Computed values

C5H2AgN5 (Pna21) by r2SCAN + spin-orbit coupling => valence spin splitting 0.00 meV, conduction spin splitting 1 meV
monoclinic C21H15FO2S (P21) by r2SCAN + spin-orbit coupling => valence spin splitting 0.00 meV, conduction spin splitting 0.00 meV
tetragonal AgInSiSe4 (I-4) by r2SCAN + spin-orbit coupling => valence spin splitting 22 meV, valence spin splitting coefficient α 0.34 eV Å, conduction spin splitting 0.00 meV
monoclinic C13H12BrF3O2 (P21) by r2SCAN + spin-orbit coupling => valence spin splitting 6 meV, conduction spin splitting 0.00 meV